First-principles data

Si(111) surface capped with one H per outermost atom and then modified by adding HCl at an areal density of 5.2 nm⁻², recoil ejection of SiCl3 from the surface, surface-normal impulse toward the vacuum on all of SiCl₃, linked to the slab by 1 Si–Si bond, its Si located 1.72 Å below the uppermost atom, 1.15 nm² cell at 0 K / r²SCAN (remark: on a coarse k-mesh that may miss the band edges) / calculated band gap E_g of the slab prior to recoil: 1.60 eV